formula	system	functional	remark	metastable ε(4−/3−) − Ev [eV]
monoclinic HfO2	point defect Va_Hf	r2SCAN meta-GGA	v_Hf(-4) may not be converged	1.15